Calculated properties

Task: estimate the BEEF-vdW result for CuAg2SbSe4 (space group I-42m).
Answer: near-Fermi-level density of states (DOS, window half-width ≈ 0.2 eV) 0.237 states/eV per atom

Task: estimate the MS-PBEl result for the (11-20) surface of Pt2PdGe4 (space group R-3m) (9.9 Å film).
Answer: near-Fermi-level density of states (DOS, window half-width ≈ 0.2 eV) 0.402 states/eV per atom

Task: estimate the HSE06 result for AuCu3-type Tl3Y.
Answer: near-Fermi-level density of states (DOS, window half-width ≈ 0.2 eV) 0.406 states/eV per atom and average Fermi velocity 8.064 10⁵ m/s

Task: estimate the HSE12s result for a Ni2Zr2Sc(100) slab (space group P4/mbm) (14.5 Å thick film).
Answer: near-Fermi-level density of states (DOS, window half-width ≈ 0.2 eV) 0.707 states/eV per atom

Task: estimate the HSE06 result for a Sn3Sb2As(110) slab (space group I4/mmm) (12.0 Å thick film).
Answer: near-Fermi-level density of states (DOS, window half-width ≈ 0.2 eV) 0.325 states/eV per atom

Task: estimate the rev-vdW-DF2 result for a GaPt3(101) slab (space group I4/mcm) (11.2 Å thick film).
Answer: near-Fermi-level density of states (DOS, window half-width ≈ 0.2 eV) 0.658 states/eV per atom

Task: estimate the LDA result for SnNbTa (space group I4mm).
Answer: near-Fermi-level density of states (DOS, window half-width ≈ 0.2 eV) 0.488 states/eV per atom and average Fermi velocity 4.456 10⁵ m/s

Q: What does HISS give for a film, in (100) orientation, of Zn4Ni2Y (around 10 Å in thickness, indices relative to the ordered structure's axes)?
A: The near-Fermi-level density of states (DOS, window half-width ≈ 0.2 eV) is 0.349 states/eV per atom.

Q: What does LDA give for a Sn2Co4YGe4(001) slab (space group I-42m) (12.5 Å thick film)?
A: The near-Fermi-level density of states (DOS, window half-width ≈ 0.2 eV) is 0.634 states/eV per atom.

Q: What does PBEsol give for the (111) surface of TiRh3 (space group Pm-3m) (6.6 Å film)?
A: The near-Fermi-level density of states (DOS, window half-width ≈ 0.2 eV) is 1.250 states/eV per atom.

Q: What does PBEsol give for a FeTaGe(11-20) slab (space group P6_3mc) (8.1 Å thick film) (remark: doubtful)?
A: The near-Fermi-level density of states (DOS, window half-width ≈ 0.2 eV) is 0.808 states/eV per atom, the spin polarization near EF is 7.75 % and the largest on-site spin moment is 2.085 μ_B.

Q: What does PBEsol give for a film, in (100) orientation, of MnMgGe (approximately 8 Å thick, with Zn on the outermost Mg sites)?
A: The near-Fermi-level density of states (DOS, window half-width ≈ 0.2 eV) is 0.549 states/eV per atom, the spin polarization near EF is -8.23 % and the largest on-site spin moment is 2.966 μ_B.

Q: What does AM05 give for a film, in (110) orientation, of Ag5Ba3 (slab thickness of about 9 Å)?
A: The near-Fermi-level density of states (DOS, window half-width ≈ 0.2 eV) is 0.496 states/eV per atom.

Q: What does WC give for a Ga3Mg(111) slab (space group Pm-3m) (9.5 Å thick film) (remark: doubtful: the k-mesh, or the interpolation on it, may be too coarse)?
A: The near-Fermi-level density of states (DOS, window half-width ≈ 0.2 eV) is 0.391 states/eV per atom.

Q: What does AM05 give for the (10-11) surface of HfMn6Sn6 (space group P6/mmm) (4.1 Å film)?
A: The near-Fermi-level density of states (DOS, window half-width ≈ 0.2 eV) is 0.903 states/eV per atom, the spin polarization near EF is 4.47 % and the largest on-site spin moment is 3.204 μ_B.

Q: What does r2SCAN give for a RuHf2Ge2(100) slab (space group P4/mbm) (12.8 Å thick film)?
A: The near-Fermi-level density of states (DOS, window half-width ≈ 0.2 eV) is 0.531 states/eV per atom.

Task: estimate the MVS result for a CoB(110) slab (space group Pnma) (3.9 Å thick film).
Answer: near-Fermi-level density of states (DOS, window half-width ≈ 0.2 eV) 0.666 states/eV per atom, spin polarization near EF -82.02 % and largest on-site spin moment 1.300 μ_B

Q: What does r2SCAN give for an AuPt2(0001) slab (space group P-3m1) (20.9 Å thick film)?
A: The near-Fermi-level density of states (DOS, window half-width ≈ 0.2 eV) is 1.055 states/eV per atom.

Q: What does r2SCAN+D3(BJ)-ATM give for a CuHf2Ge(010) slab (space group P2_1/m) (7.5 Å thick film)?
A: The near-Fermi-level density of states (DOS, window half-width ≈ 0.2 eV) is 0.636 states/eV per atom.

Q: What does r2SCAN give for the (110) surface of IrNi5Zn4 (space group P4/mmm) (5.6 Å film)?
A: The near-Fermi-level density of states (DOS, window half-width ≈ 0.2 eV) is 0.773 states/eV per atom.

Q: What does r2SCAN+D3(BJ) give for an isolated sheet of ordered Hf0.5Zr0.5STe (space group C2/m) (3-layer)?
A: The near-Fermi-level density of states (DOS, window half-width ≈ 0.2 eV) is 0.110 states/eV per atom.

Task: estimate the r2SCAN result for an AlFe2(110) slab (space group I4_1/amd) (6.3 Å thick film).
Answer: near-Fermi-level density of states (DOS, window half-width ≈ 0.2 eV) 0.564 states/eV per atom, spin polarization near EF -32.98 % and largest on-site spin moment 2.962 μ_B

Q: What does r2SCAN give for the (100) surface of In3Sn (space group I4/mmm) (4.7 Å film) (remark: doubtful)?
A: The near-Fermi-level density of states (DOS, window half-width ≈ 0.2 eV) is 0.475 states/eV per atom.

Q: What does PBEsol+SOC give for a Mn2YSi2(100) slab (space group I4/mmm) (3.8 Å thick film)?
A: The near-Fermi-level density of states (DOS, window half-width ≈ 0.2 eV) is 0.813 states/eV per atom, the largest on-site spin moment is 2.606 μ_B and the largest absolute orbital contribution to an atom's magnetic moment is 0.016 μ_B.